compound	space group	system	functional	result
CuZnS2	P-4m2	In substituting for Zn, 12.5% In	GGA-PBE	unit-cell parameter a 3.770 Å; unit cell dimension c 5.450 Å; mean dopant-site bond length (CN = 4) 2.484 Å; lattice volume change on a per-atom basis 1.803 %
Al<sub>2</sub>Mg	Cmmm	-	GGA-PBE	unit-cell parameter a 4.190 Å; length of lattice vector b 12.58 Å; unit cell dimension c 4.166 Å; density 2.368 g/cm³; ⟨d<sub>NN</sub>⟩ 2.924 Å; minimum atomic pair distance r<sub>min</sub> 2.918 Å